Computed values

tetragonal Cu₄TiTe₄ [No. 121], point defect Bi_Te, 1 in 16; DFT (LDA) (remark: doubtful: it includes the strain energy of another functional's geometry); substitution energy 1.60 eV
CaMgLa2 [P4/mmm], Ta substituting for Ca, 1 in 8; hybrid DFT (HSE06); substitution energy 2.88 eV
delta-FeAl₃Si₂ [No. 60], point defect Sb_Si, 1 in 8; DFT (LDA); substitution energy 0.91 eV
orthorhombic AgCNS [No. 58], point defect Te_S, 1 in 8; DFT (PBEsol); substitution energy 0.79 eV
cubic MgLaCuZn [No. 216], point defect Ca_Mg, 1 in 8; r2SCAN+SOC (remark: doubtful); substitution energy 0.28 eV
V2Al3 [P4/m], Cd substituting for Al (next to 6 Al and 6 V), 1 in 18; hybrid DFT (HSE06); substitution energy 1.23 eV
orthorhombic Sr₂Ir₄InGe₃ [No. 21], point defect Si_Ge (4-fold site), 1 in 9; r2SCAN+D3(BJ)-ATM+SOC; substitution energy -0.29 eV
cubic Ti₆Ir₇Al₁₆ [No. 225], point defect Mn_Ir (site 1 of 2), 1 in 7; DFT (PBEsol); substitution energy 2.43 eV